Simulation summary

| Compound | Space group | measured | Functional | Result |
|---|---|---|---|---|
| rhombohedral FePt (iron platinum) | R-3m, No. 166 | FePt (P4/mmm): band gap 0 eV (metallic, no gap) | revTPSS | calculated VBM–CBM gap 0.00 eV |
| InAl5As2Sb4 | P3m1 | - | HSE | calculated lowest direct band-gap energy E_dir 1.026 eV |
| cubic yttria | Ia-3, No. 206 | formation enthalpy -1905.3 kJ/mol, or -3.9494 eV/atom (298 K) | GGA-PBEsol | ΔHf -3.66 eV per atom |
| LiZnH2 | P4/mmm | - | GGA-PBEsol | frequency of the lowest Γ-point optical mode (negative values denote imaginary frequencies) 152.0 cm-1 |
| hexagonal ZrFeP | P-62m, No. 189 | - | GGA-PBE | cell volume per atom 14.3 Å^3/atom |
| Hf4Ru2BN | P-3m1 | - | GGA-PBE | cell volume per atom 15.4 Å^3/atom |
| GeSnO4 | Pmn21 | - | PET-OMat-S+D3(BJ) (machine-learned potential) | cell volume per atom 11.0 Å^3/atom |
| rhombohedral ordered Hf0.4Zr0.6O2 | R-3m, No. 166 | - | GGA-PBE | cell length a 3.606 angstrom; cell parameter along the c axis 44.17 angstrom; density ρ 7.918 g/cm3; mean nearest-neighbour (NN) spacing 2.200 angstrom; distance from zirconium to the closest atom in its first coordination shell 2.211 angstrom; longest center-to-vertex distance in the Zr coordination polyhedron 2.225 angstrom |